Simulation summary

When ditantalum nitride (110) (space group P4$_2$/mnm) is calculated with r²SCAN (remark: perhaps lowered by a distortion), the surface energy is 2.74 J m-2.
We ran perturbation theory (r²SCAN) on ullmannite-type BiIrTe (temperature: 600, bands: hse06, carriers: holes, doping: 19) and found that its AMSET input high-frequency relative permittivity is 23.0.
We ran Meep, on r²SCAN with the gap of VASP's rev-vdW-DF2 on As2 Cl2 Zn1 (space group R$\bar{3}$m) (gap: own, wavelength: 193, period: 100, width: 30, height: 150) and found that its wire grid polarizer contrast ratio at 193 nm is 23.5 dB and its pass-axis transmittance of the wire grid at 193 nm is 28 %.
We ran r²SCAN+rVV10 on gallium arsenide and found that its incompressibility is 75 GPa. Measurements on it find a bulk modulus of 75.5 GPa (300 K, adiabatic).